Calculated properties

| crystal | space group | observed | functional | result |
|---|---|---|---|---|
| Al1 Hf1 Sc1 Si2(010) surface | Imm2, No. 44 | - | r2SCAN | work function 4.41 eV |
| In1 Li1 O8 W2 | C2/c, No. 15 | density 7.42 g/cm³ (X-ray density, X-ray diffraction) | r2SCAN | density 7.41 g/cm³; energy above competing phases -37 meV/atom; cohesive energy 5.84 eV/atom |
| Bi2 S5 Sr2 | Pnma, No. 62 | - | HSE06 | calculated least direct gap 1.87 eV; calculated band gap with spin-orbit coupling 1.35 eV |
| Cd1 Li1 O2 Rb1 | C2/m, No. 12 | - | r2SCAN | bulk modulus 52 GPa |